DFT results

Formula; Symmetry; System; Theory; Remark; Result
h-BN; P63/mmc; Si on B's site, at the measured lattice, charge 0, spin 1/2, about C3v symmetry, nucleus: B with 3 N at 1.44 to 1.45 Å, 4.4 Å from the atom with the most spin, mean of 3 alike; HSE06 hybrid DFT; in a test radical the isotropic part was over 25% off the all-electron value; "isotropic ¹¹B hyperfine coupling a 0.15 MHz; axial ¹¹B hyperfine coupling b (A∥ = a + 2b) 0.22 MHz"
zinc-blende indium monophosphide; -; boron incorporated on the indium sublattice adjacent to the hydrogen interstitial, charge 0, spin 1/2, about C3v symmetry, nucleus: B with 1 H at 1.27 Å and 3 P at 2.04 Å, part of the defect, 3.21 Å from the atom with the most spin; PBEsol on HSE06 geometries; this charge is never the stable one; "isotropic ¹¹B hyperfine coupling a 88.2 MHz; axial ¹¹B hyperfine coupling b (A∥ = a + 2b) 12.9 MHz; quadrupole coupling eQVzz/h of ¹¹B -0.85 MHz; net spin on the atom (in its Voronoi cell) 0.125 electrons"
wurtzite gallium mononitride; P63mc; boron incorporated on the gallium sublattice adjacent to interstitial gallium, charge 0, spin 1/2, about Cs symmetry, nucleus: B with 1 N at 1.32 Å and 2 Ga at 2.00 to 2.02 Å, part of the defect, 1.32 Å from the atom with the most spin; DD-PBE0 on HSE06 geometries; -; "isotropic ¹¹B hyperfine coupling a -22.7 MHz; axial ¹¹B hyperfine coupling b (A∥ = a + 2b) 16.8 MHz; quadrupole coupling eQVzz/h of ¹¹B 4.59 MHz; net spin on the atom (in its Voronoi cell) 0.210 electrons"